Calculated properties

- Cs2Ge3Te8Zn (P2_12_12_1): r2SCAN+D3 formation energy per atom -0.5 eV per atom